DFT results

(1 1 0)-oriented AgZn₂GaS₄ surface (Pmn2₁) / r2SCAN meta-GGA / surface energy: 0.4 J/m2
(1 0 0)-oriented perovskite PrScO₃ surface / r2SCAN meta-GGA / surface energy: 1.3 J/m2
(0 0 1)-oriented scheelite-type PbWO₄ surface / r²SCAN+rVV10 / surface energy: 0.5 J/m2
(4 0 1)-oriented ThTa₂O₇ surface (C2/m) / r2SCAN meta-GGA / surface energy: 1.0 J/m2
(0 0 1)-oriented PbGeSe₂ surface (Pm) / r²SCAN+rVV10 (remark: may be polar) / surface energy: 0.4 J/m2
(0 1 1)-oriented Zn(N₃)₂ surface (P2₁/c) / r²SCAN+rVV10 / surface energy: 0.2 J/m2
(0 1 5)-oriented TiTa₆W₅ surface (Amm2) / r2SCAN meta-GGA / surface energy: 3.0 J/m2
(0 1 3)-oriented NiIr₃Si₂ surface (P2₁/m), NM calculation / r2SCAN meta-GGA / surface energy: 2.1 J/m2
(1 1 0)-oriented BeGeN₂ surface (I-42d) / r2SCAN meta-GGA / surface energy: 2.3 J/m2
(1 1 0)-oriented ordered Ba₀.₅Sr₀.₅Hf₀.₅Zr₀.₅O₃ surface (F-43m) / r2SCAN meta-GGA / surface energy: 1.4 J/m2
(1 1 0)-oriented Ti₃Bi surface (Cmcm) / r2SCAN meta-GGA / surface energy: 0.9 J/m2
(2 0 1)-oriented Tl₃ScSe₃ surface (P2₁/m) / r²SCAN+rVV10 / surface energy: 0.3 J/m2
HoZnIn5 (P4/mmm), (100) surface / r²SCAN+rVV10 / surface energy: 0.8 J/m2
MgBeSn2As4 (I-4), (110) surface / r²SCAN+rVV10 / surface energy: 0.8 J/m2
lakargiite (CaZrO₃), (1 0 1) slab / r2SCAN meta-GGA / surface energy: 1.4 J/m2
(1 0 0)-oriented Sc₃ZnO surface (Pm-3m) / r2SCAN meta-GGA / surface energy: 1.4 J/m2
(1 1 0)-oriented Fe₈Zn surface (I4/mmm) / r2SCAN meta-GGA / surface energy: 2.2 J/m2
ErNiAl4 (Cmcm), (112) surface, no spin / r2SCAN meta-GGA / surface energy: 1.4 J/m2
(0001)-oriented TbPt₂Cu₃ surface (P6/mmm) / r2SCAN meta-GGA / surface energy: 1.7 J/m2
(1 0 1)-oriented BaMo₃O₁₀ surface (P2₁/c) / r2SCAN meta-GGA / surface energy: 0.3 J/m2
(1 1 0)-oriented Fe₆Ga₂B surface (Fm-3m) / r2SCAN meta-GGA / surface energy: 2.0 J/m2
Sr2AuBi (Fm-3m), (110) surface / r²SCAN+rVV10 / surface energy: 0.7 J/m2
(1 1 -1)-oriented SnTe₅ surface (P2/m) / r²SCAN+rVV10 / surface energy: 0.3 J/m2
(1 0 1)-oriented Hg₂BeTe₃ surface (Cc) / r²SCAN+rVV10 / surface energy: 0.3 J/m2